DFT results

We ran HSE06 on r2SCAN geometries on an O atom (bonded to 2 In, 1 Ga and 1 Zn; 3.42 Å from the defect) at interstitial H (charge -1; as a hydroxyl; nearest metals Zn at 2.4 Å, In at 2.6 Å, In at 3.0 Å, Ga at 3.2 Å and Ga at 3.2 Å) in amorphous InGaZnO4 of low density (5.24 g/cm³) (remark: such values missed their lab check; a learned potential made the glass; metals trap two of the electrons, and in HSE06 such forms are almost never as stable as charge +1; includes a lasting rearrangement of the glass) and found that its ¹⁷O quadrupole coupling constant (C_Q) is -3.53 MHz.